Computed values

Na3Tl3PdO8 [R-3m]
functional: r²SCAN
electric field gradient V_zz at Na: -0.61 ×10²¹ V/m²
quadrupole asymmetry parameter for sodium: 0.79
absolute value of the nuclear quadrupole coupling constant of sodium: 1.54 MHz
highest-frequency Na NQR line: 0.848 MHz
electric field gradient V_zz at Tl: 21.1 ×10²¹ V/m²
quadrupole asymmetry parameter for thallium: 0.18